Compound; Space group; Case; Theory; Remark; Result
intermetallic ZrCuGa; P-6m2; (11-20) surface plane, 4.1 Å thick; HSE06; -; vacuum work function 4.11 eV
Zn2NBr; Pna21; (1 0 0) surface plane, 15.5 Å thick; vdW-DF-cx; doubtful: it includes the strain energy of another functional's geometry; surface energy γ 0.96 J m-2
CaY2O4 (calcium yttrium oxide); Fd-3m; -; r2SCAN; -; compression modulus 120 GPa
intermetallic ScPdIn2; C2/m; -; HSE06; -; density of states within about 0.4 eV of the Fermi energy 0.470 states/eV per atom